First-principles data

Formula; Symmetry; System; Method; On-site force constant of Na (softest direction) [eV/Å²]; On-site force constant of Na (intermediate direction) [eV/Å²]; On-site force constant of Na (stiffest direction) [eV/Å²]
ZnInGaO4; R3m; Na on In's site, ordered model, neutral; DFT-r2SCAN; 3.1; 8.0; 8.9
zincite (zinc monoxide); -; Na interstitial (Na_i), charge +1; DFT-HSE06; 8.2; 11.9; 11.9